First-principles data

| compound | space group | case | method | result |
|---|---|---|---|---|
| lithium ytterbium oxide | I41/amd | (001)-oriented surface, O-terminated, with LiYb beneath | r²SCAN | outer atoms move out from slab middle (O) -0.31 Å |
| Sm(NH2SO3)3·H2O | P-1 | (010) surface, ending in H over N | r2SCAN+rVV10 | outer atoms move out from slab middle (H) -0.03 Å |
| ScInW2O8 | P-3m1 | (10-12)-oriented surface, terminated by a half layer of O, with O beneath | r2SCAN+U | outer atoms move out from slab middle (O) 0.03 Å |
| HgBeTe2 | I-42d | (102)-oriented surface, Te-terminated, with Hg2Be2Te2 beneath | r2SCAN+rVV10 | outer atoms move out from slab middle (Te) 0.20 Å |